First-principles data

When m-HfO2 is calculated with AMSET (on r2SCAN's bands), the electron mobility in the photodiode is 23.2 cm2/V·s and the photodiode hole mobility μh is 10.5 cm2/V·s.

We ran AMSET (on r2SCAN's bands) on Dy2MgS4 (space group Fd-3m, no. 227) and found that its electron mobility in the photodiode is 44.6 cm2/V·s and its photodiode hole mobility μh is 9.2 cm2/V·s.

We ran AMSET (on r2SCAN's bands) on YGaN2 (space group Pna21, no. 33) and found that its electron mobility in the photodiode is 189.8 cm2/V·s and its photodiode hole mobility μh is 4.0 cm2/V·s.

We ran AMSET (on r2SCAN's bands) on KBiO2 (space group C2/c, no. 15) and found that its electron mobility in the photodiode is 21.0 cm2/V·s and its photodiode hole mobility μh is 6.0 cm2/V·s.

We ran AMSET (on r2SCAN's bands) on GeSe2 (space group I-42d) and found that its electron mobility in the photodiode is 25.7 cm2/V·s and its photodiode hole mobility μh is 26.6 cm2/V·s.

When Ag2GeS3 (space group Cmc21, no. 36) is calculated with AMSET (on r2SCAN's bands), the electron mobility in the photodiode is 245.2 cm2/V·s and the photodiode hole mobility μh is 14.9 cm2/V·s.

When Y3Si5ON9 (space group Pbcm, no. 57) is calculated with AMSET (on r2SCAN's bands), the electron mobility in the photodiode is 21.7 cm2/V·s and the photodiode hole mobility μh is 21.7 cm2/V·s.

We ran AMSET (on r2SCAN's bands) on Ba4Pt3O9 (space group P1, no. 1) and found that its electron mobility in the photodiode is 0.7 cm2/V·s and its photodiode hole mobility μh is 0.5 cm2/V·s.

We ran AMSET (on r2SCAN's bands) on Ruddlesden-Popper Ba2ZrO4 (space group I4/mmm) and found that its electron mobility in the photodiode is 34.2 cm2/V·s and its photodiode hole mobility μh is 4.8 cm2/V·s.

We ran AMSET (on r2SCAN's bands) on Tl2MgSnTe4 (space group I-42m) (wavelength: 530, thickness: 500, diameter: 5, bias: 0, gap: HSE06, bands: semilocal) and found that its electron mobility in the photodiode is 29.5 cm2/V·s and its photodiode hole mobility μh is 26.2 cm2/V·s.

We ran AMSET (on r2SCAN's bands) on LiAgGeF6 (space group P-31c, no. 163) (wavelength: 193, thickness: 2000, diameter: 50, bias: 3, gap: HSE06, bands: semilocal, hole mobility: 0.68) (remark: with an input set by hand) and found that its electron mobility in the photodiode is 11.1 cm2/V·s.

When inverse spinel Zn2SnO4 (space group Imma, no. 74) is calculated with AMSET (on r2SCAN's bands), the electron mobility in the photodiode is 240.0 cm2/V·s and the photodiode hole mobility μh is 8.6 cm2/V·s.

When Bi2SeS2 (space group Pnma) (wavelength: 940, thickness: 800, diameter: 10, bias: 2.8, gap: HSE06, bands: hse06) is calculated with AMSET (on HSE06's bands), the electron mobility in the photodiode is 37.6 cm2/V·s and the photodiode hole mobility μh is 7.0 cm2/V·s.

When BaPdS2 (space group Cmcm, no. 63) (wavelength: 430, thickness: 400, diameter: 20, bias: 0.8, gap: G0W0, bands: semilocal) is calculated with AMSET (on r2SCAN+U's bands), the electron mobility in the photodiode is 13.1 cm2/V·s and the photodiode hole mobility μh is 2.3 cm2/V·s.

When Mg2GeO4 (space group Fd-3m) (wavelength: 193, thickness: 1200, diameter: 40, bias: 3, gap: HSE06, bands: semilocal, shift: 1) is calculated with AMSET (on r2SCAN's bands) (remark: with an input set by hand), the electron mobility in the photodiode is 242.4 cm2/V·s and the photodiode hole mobility μh is 11.0 cm2/V·s.

When Sn3WO6 (space group C2/c, no. 15) is calculated with AMSET (on r2SCAN's bands), the electron mobility in the photodiode is 7.1 cm2/V·s and the photodiode hole mobility μh is 1.1 cm2/V·s.